Calculated properties

- metathesis reaction BBr$_{3}$ + AlI$_{3}$ → BBr$_{2}$I + AlBrI$_{2}$ in the gas phase: transition-state theory with Eckart tunneling on ωB97M-V//ωB97X-D3(BJ) (remark: not checked against measurements; overstated, as the saddle lies below the reactants) log10 of the bimolecular rate constant in cm³/(molecule·s) at 100 °C (high-pressure limit) -13.4, log10 of the bimolecular rate constant in cm³/(molecule·s) at 200 °C (high-pressure limit) -13.9, log10 of the bimolecular rate constant in cm³/(molecule·s) at 300 °C (high-pressure limit) -14.2, log10 of the bimolecular rate constant in cm³/(molecule·s) at 400 °C (high-pressure limit) -14.4
- amorphous Ga-Zn oxide (Ga:Zn = 1:5), O atom (bonded to 1 Ga and 3 Zn; 2.56 Å from the defect) at an O vacancy holding two H (charge +2; as one H on metal and a hydroxyl; the missing O was bonded to 1 Ga and 3 Zn; nearest metals Ga at 1.7 Å, Zn at 2.1 Å, Zn at 2.1 Å, Zn at 2.3 Å and Zn at 3.4 Å): LAK on r2SCAN geometries (remark: such values missed their lab check; a learned potential made the glass) NQCC C_Q for ¹⁷O -2.73 MHz
- Ge–O bond cleavage in Ge(SiH$_{3}$)$_{3}$-OH (a cluster model of SiGe) by HCl in aqueous solution, associative mechanism, 3 additional explicit waters, preformed etchant complex at 1 mol/L: LC-ωPBE-D3(BJ)/SMD//B3LYP-D4 (remark: this method missed its lab check; the change with temperature is unreliable) common logarithm of the transition-state theory (TST) rate per bond per second with 1 molar pre-associated etchant at 80 °C 7.9
- reaction Co(EtCp)2* → Co(cyclo[C(CHCH3)CHCHCHCH])(EtCp)* + H* on Si-terminated CoSi2(111) precovered with 16.1 Si per nm², 1.49 nm² surface supercell: optB88-vdW//rev-vdW-DF2 (remark: the same calculation in rev-vdW-DF2 missed its lab check on clean surfaces' barriers; it binds differently on the clean surface) transition-state destabilisation relative to the clean surface, both energies referenced to the gas (positive = less stable) -0.04 eV
- BAs (space group F-43m) doped with Ge to 2.3×10²¹ cm⁻³ (6.25% substitution of As), periodic dopants in charge state q = 0, undoped lattice parameters from r2SCAN, w/o SOC: HSE06 on r2SCAN geometries (remark: not checked against measurements) valence band maximum minus Fermi energy for the pristine crystal with an equal number of holes in the rigid-band picture 0.592 eV, Fermi-level DOS of the undoped crystal in the rigid-band approximation (RBA) at the same hole density p 6.4e+21 per eV per cm³
- (001)Si/Si$_{4}$O$_{5}$N$_{2}$ structure, Si atom (bonded to 1 P at 2.26 Å and 3 Si at 2.36 to 2.39 Å; bonded to the added P; 2.1 Å into the Si from the interface) at a Si dangling bond (backed by three Si, a centre of the Pb family) with P in place of the Si (charge 0; 0.9 Å into the Si from the interface) in a stack: HSE06 ΔSCF (remark: atoms' shifts narrowly missed their lab check; one small model of the interface; the frozen core made Si's shifts 12% too large in test molecules) Si 2p binding energy shift with respect to the average in the interior of defect-free silicon 0.41 eV
- ordered Mg$_{0.25}$Zn$_{0.75}$Se (P$\bar{4}$3m, No. 215), Re replacing Mg, alloy with an ordered atomic arrangement: HSE06 lowest stable charge state q 0.00 e
- ordered AlSb$_{0.5}$As$_{0.5}$ (P$\bar{4}$m2, No. 115), I replacing As, alloy with an ordered atomic arrangement: DD-RSH-CAM (remark: a further charge may be stable) maximum stable charge state, q$_{max}$ 2 e, lowest stable charge state q 0.00 e